According to HSE, interstitial C next to interstitial F in diamond cubic Si (space group Fd-3m) (charge 0, spin 1/2, about Cs symmetry, nucleus: Si with 1 C at 1.87 Å and 3 Si at 2.32 to 2.47 Å, 1.87 Å from the atom with the most spin) (remark: sensitive to the k-mesh) has an atomic spin population (Voronoi partitioning) of 0.010 electrons, a PAW-sphere s spin population of the atom of -0.004 electrons, a p-orbital spin population in the atom's PAW sphere of -0.010 electrons and an atomic d spin population ρd (PAW sphere) of 0.011 electrons.
According to DD-PBE0 on HSE06 geometries, a vacancy of Si next to interstitial O in 4H-SiC (space group P63mc) (4H polytype, charge +1, spin 1/2, on the hexagonal site of Si, about Cs symmetry, nucleus: Si with 4 C at 1.88 to 1.89 Å, 4.59 Å from the atom with the most spin) (remark: a lower, rearranged state exists) has an atomic spin population (Voronoi partitioning) of 0.007 electrons.
At the PBEsol on HSE06 geometries level, Si on the N site in β-Si3N4 (charge 0, spin 1/2, on the N site with 3 Si at a mean 1.73 Å, about C3h symmetry, nucleus: Si with 3 Si at 2.12 Å, part of the defect and with the most spin) (remark: this charge is never the stable one) shows an atomic spin population (Voronoi partitioning) of 0.513 electrons.
At the DD-PBE0 on HSE06 geometries level, a pair made of an interstitial H atom and a native O interstitial in o-HfO2 (space group Pca2_1, #29) (charge 0, spin 1/2, about C1 symmetry, nucleus: Hf with 8 O at 2.09 to 2.58 Å, 2.12 Å from the atom with the most spin) (remark: this charge is never the stable one; the electron may be partly the host's own) shows an atomic spin population (Voronoi partitioning) of -0.001 electrons.